1. Cs2Ga2O(AsO4)2 [P-1, no. 2]: r²SCAN density 4.28 g/cm³, formation energy ΔEcp relative to the most competing phases -1 meV atom⁻¹, cohesive energy 4.39 eV/atom